Computed values

## Co4Rh [I4/m], at 8 GPa
PBEsol+DMFT results
maximum long-time d-shell magnetic moment in the paramagnetic phase: 0.611 Bohr magnetons
largest unscreened (instantaneous) d-shell local moment: 1.593 Bohr magnetons
quasiparticle mass enhancement 1/Z: 1.932

## Fe4Pt5Ni intermetallic [P4/mmm, tetragonal], P = 1.5 GPa
LAK results
DOS within ~0.2 eV of EF: 0.697 states/eV per atom
DOS spin polarization near EF: -64.67 %
maximum local spin moment: 3.328 Bohr magnetons